DFT results

crystal & space group & case & theory & remark & defect formation energy [eV] \\
\hline
orthorhombic WTi & Pmmn, #59 & neutral point defect Ti_W (next to 12 Ti and 2 W), 32-atom supercell, Ti-rich conditions & OFR2 & doubtful: it includes the strain energy of another functional's geometry & 0.32 \\
La2AgSi2 & P4/mbm & neutral B interstitial, 30-atom cell, from the pure elements & LDA & doubtful: it includes the strain energy of another functional's geometry & 0.38 \\
tetragonal Bi₂MnSe₄ & I4₁/amd, #141 & neutral point defect Hᵢ, pure-element reservoirs, 28-atom supercell & r2SCAN & doubtful: it includes the strain energy of another functional's geometry & 1.07 \\
monoclinic PtVS₄ & C2/m, #12 & neutral point defect v_Pt, pure-element reservoirs, 36-atom supercell & rVV10 & - & 2.86 \\
trigonal LuLaCs₂S₄ & P-3m1, #164 & neutral point defect Hᵢ, pure-element reservoirs, 32-atom supercell & PBEsol & doubtful: the cell isn't fully relaxed & 1.48 \\
Y8GaAl2 & P-1 & neutral Al vacancy, 33-atom cell, from the pure elements & rev-vdW-DF2 & doubtful: it includes the strain energy of another functional's geometry & 2.01 \\
Ag2Al & Cm & neutral Ag vacancy (site 1 of 4), 36-atom cell, Al-rich & PBEsol & - & 0.81 \\
monoclinic Pt₂Se₃ & C2/m, #12 & neutral point defect V_Pt (next to 6 Se), 30-atom supercell, Se-rich conditions & PET-OMat-S (machine-learned potential) & doubtful: it includes the strain energy of another functional's geometry & 2.19 \\
orthorhombic VCu₃Se₂Te₂ & Cmm2, #35 & neutral vanadium-on-Te antisite, pure-element reservoirs, 32-atom supercell & r²SCAN+rVV10 & doubtful: it includes the strain energy of another functional's geometry & 4.40 \\
monoclinic AlGaInP₃ & P2₁, #4 & neutral point defect P_Ga, pure-element reservoirs, 24-atom supercell & MACE-MPA-0+D3(BJ) (machine-learned potential) & - & 1.83 \\
cubic NbSc₃O & Pm-3m, #221 & neutral point defect V_O, pure-element reservoirs, 40-atom supercell & r2SCAN & - & 6.20 \\
tetragonal Zn₃S₂Se & I-4m2, #119 & neutral point defect Oᵢ, pure-element reservoirs, 30-atom supercell & SevenNet-l3i5 (machine-learned potential) & - & 0.31 \\
monoclinic Al₂Ga₃N₄P & Cm, #8 & neutral point defect V_Ga (site 3 of 3), pure-element reservoirs, 30-atom supercell & PET-OMat-S (machine-learned potential) & - & 2.01 \\
orthorhombic In₆NP₅ & Pmm2, #25 & neutral point defect V_P (site 3 of 3), pure-element reservoirs, 24-atom supercell & LDA & doubtful: it includes the strain energy of another functional's geometry & 2.36 \\
monoclinic Al₈CuMoTa & Cm, #8 & neutral point defect V_Al (next to 8 Al, 1 Mo and 3 Ta), pure-element reservoirs, 33-atom supercell & MACE-MPA-0 (machine-learned potential) & - & 1.85 \\
rhombohedral Nb₂Zr₂C₃ & R-3m, #166 & neutral point defect V_C (next to 6 Nb), pure-element reservoirs, 28-atom supercell & MACE-MPA-0 (machine-learned potential) & - & 0.72 \\